Calculated properties

Q: What does rev-vdW-DF2 give for Ru(Me-amd)2(CO)2 adsorbed on Ru(10-15) precovered with 23.6 B per nm² (1.69 nm² cell, Me-amd: N,N'-dimethylacetamidinate) (remark: the search may have missed a lower arrangement of the layer)?
A: The shortest adsorbate-to-substrate N–B bond distance is 1.55 Å, the shortest adsorbate-to-substrate C–B bond distance is 1.58 Å, the shortest adsorbate-to-substrate O–B bond distance is 1.46 Å, the maximum Ru-N bond length within the adsorbate is 2.34 Å, the maximum C-N bond length within the adsorbate is 1.48 Å and the longest C-C bond length in the adsorbate is 1.50 Å.